Simulation summary

GGA-PBEsol run on β-Si3N4(0001) covered with NH2 (6.0 nm⁻²) and NH (6.0 nm⁻²), band of the antisymmetric B-H stretch of BH2 bonded to B and N (2 modes per cell) at the reacting site after the step N-H* + B2H6 → N-B2H5* + H2, in-plane cell area of 1.5 nm² (remark: the product may have lower forms) finished: average interatomic distance in the bonds that stretch = 1.210 Å
DD-r²SCAN run on rutile SnO2, substitutional S impurity at the O site, spin state with total moment 1 μB for defect charge +1 and 0 μB for defect charge 0 (remark: one charge is never the lowest (negative U); such values missed their lab check) finished: emission bandwidth at 0 K for electron capture by a center of charge +1 = 0.45 eV, full width at half maximum of the emission band at 0 K for hole capture at charge 0 = 0.44 eV
r²SCAN run on ZB InP, complex formed by a substitutional Mg impurity at the In site and a substitutional Si impurity at the In site, charge 0, Cs symmetry, local vibrational mode: the 2nd highest of 12 found about its light atoms (remark: further local modes may be missing) finished: harmonic frequency ω = 408 cm^-1, ω_harm (64-site cell, 1 k-point) = 409 cm^-1, harmonic LVM frequency ω with ³⁰Si instead of ²⁸Si as the defect Si atom = 400 cm^-1
r²SCAN molecular dynamics run on Ge(100)-(2×1) with one SH–H pair on every dimer, SH all on the same side of the row, recoil ejection of H from the surface, 1.28 nm² slab at 0 K, outermost H with 1 bond to substrate S, launched at 4.562 eV along the outward normal, single run finished: PE gain (t = 1.86 fs) = 0.54 eV, PE gain (t = 3.95 fs) = 1.82 eV, PE gain (t = 6.58 fs) = 2.91 eV, PE gain (t = 11.15 fs) = 3.50 eV, PE gain (t = 18.01 fs) = 3.71 eV
HSE06 run on HfZrO4 in Pc, no. 7, complex formed by a substitutional Si impurity at the Hf site and a substitutional W impurity at the Hf site, polar orthorhombic phase, Hf and Zr in alternate (001) planes, charge +1, spin 1/2, about C1 symmetry, nucleus: W with 7 O at 1.87 to 2.36 Å, part of the defect and with the most spin (remark: transition-metal guests' couplings missed their lab check; much of the isotropic part may be the PAW potential's error; the PAW potential made test molecules' isotropic parts too large; the orbital term is left out, and may be large; the isotropic part lacks core polarization; in a test radical the isotropic part was over 25% off the all-electron value) finished: smallest-magnitude principal value of A(¹⁸³W) = -142 MHz, ¹⁸³W A-tensor principal component with the second-largest absolute value = -151 MHz, largest-magnitude principal value of the ¹⁸³W hyperfine tensor = -254 MHz
RPBE run on magnesium diffusion along the Σ9 (114)[1-10] symmetric tilt grain boundary in bcc Mo (remark: the same calculation in r2SCAN missed its lab check; may depend on the cell's width) finished: migration energy of the Mg interstitial or interstitialcy along [1-10] = 1.57 eV
HSE06 on r²SCAN geometries run on orthorhombic Pmc2₁ MgZnO2 with Sb at 1.3×10²¹ cm⁻³ on 6.25% of Zn sites, ordered alloy, neutral dopants (periodic supercell), pristine r2SCAN lattice, site symmetry Cs, spin-orbit coupling excluded (remark: not checked against measurements; another form is close in energy, and other methods may prefer it) finished: EF − EC (undoped host with the same number of electrons in jellium) = 1.144 eV
PBEsol on HSE06 geometries run on o-Hf0.5Zr0.5O2(100) on a-SiO2, O vacancy with 2 Al in place of Hf and Zr beside it (charge +2; 1.2 Å into the orthorhombic Hf0.5Zr0.5O2 from the interface; nearest its centre are O at 1.2 Å, Al at 1.7 Å and Al at 1.9 Å) in a stack (remark: atoms' shifts narrowly missed their lab check; one small model of the interface; the alloy is an ordered stand-in) finished: initial-state Zr 3d binding energy shift due to the defect, for a single atom 5.1 Å from the defect centre = 0.27 eV